Computed values

| Compound | Space group | Theory | Result |
|---|---|---|---|
| trigonal BaYPt2P2 | No. 164 | r²SCAN | interband ε_2 at 0.5 eV 19; interband ε_2 at 0.75 eV 19; interband ε_2 at 1 eV 26; interband ε_2 at 1.25 eV 26; interband ε_2 at 1.5 eV 15; interband ε_2 at 2 eV 8.9 |
| monoclinic Ca5Pd4 | No. 12 | r²SCAN | density of states at the Fermi energy 0.36 per eV per atom |